Calculated properties

Task: estimate the rev-vdW-DF2 result for c-[C(CH)CHCHCHCH]* → CHCHCHCHCCH* on Ir(100) (remark: not checked against measurements).
Answer: reaction energy (each species adsorbed separately) -0.37 eV

Task: estimate the optB88-vdW//rev-vdW-DF2 result for c-[C(CHCH)CHCHCHCH]* → CHCHCHCHCCHCH* on Rh(100) (remark: not checked against measurements).
Answer: reaction energy (each species adsorbed separately) 0.37 eV

Task: estimate the optB88-vdW//rev-vdW-DF2 result for NiCl2* dissociation to NiCl* and Cl* on the Al/Ni-terminated NiAl(110) surface at a preadsorbed H coverage of 12.8 nm⁻² (0.94 nm² cell) (remark: this method puts whole depositions too far uphill; the layer rearranges into a higher form than its reference, and a lower one may exist).
Answer: reaction energy (each species adsorbed separately) -0.07 eV